Simulation summary

crystal & symmetry & method & cell volume per atom [Å3/atom] \\
\hline
Ag3TiRh4 & P4/mmm & PET-OMAD-S (machine-learned potential) & 15 \\
ZnGePAs & R3m, No. 160 & N12 & 21 \\